First-principles data

crystal & symmetry & theory & calculated band gap [eV] \\
\hline
GeNiTa & P63mc & HSE06 & 0.0 \\